compound & space group & system & method & result \\
\hline
wurtzite AlN & P63mc & Sc on Al's site next to Y on Al's site & DFT (r2SCAN) & lowest energy found relative to the nearest pair (charge 0, 4.37 Å apart) -0.03 eV \\
alpha-quartz SiO2 & P3221 & N on O's site next to P on Si's site & DFT (r2SCAN) & lowest energy found relative to the nearest pair (charge 0, 3.53 Å apart) 1.39 eV; lowest energy found relative to the nearest pair (charge 0, 3.62 Å apart) 1.64 eV \\